Computed values

We ran the study of doping limits (r2SCAN+rVV10, against HSE06's band edges) on RbCu2TaSe4 (Ama2) and found that its depth of the n-type pinning level below the bottom of the conduction band is 0.77 eV, its EF − EV at the p-type doping limit is -0.34 eV and its higher of the two doping limits, each measured into the gap from its band edge is 0.77 eV.

When GeSi (P21) is calculated with the study of doping limits (r2SCAN, against HSE06's band edges), the depth of the n-type pinning level below the bottom of the conduction band is -0.61 eV and the EF − EV at the p-type doping limit is -1.55 eV.

When NaLi5Ga7AlSb2Te12 (P1) is calculated with the study of doping limits (r2SCAN, against HSE06's band edges), the depth of the n-type pinning level below the bottom of the conduction band is 0.72 eV, the EF − EV at the p-type doping limit is 0.67 eV and the doping limit (lesser of n-type and p-type) is 0.67 eV.

We ran the study of doping limits (r2SCAN+rVV10, against HSE06's band edges) on W2SbAs3S4 (Pc) and found that its depth of the n-type pinning level below the bottom of the conduction band is 0.08 eV.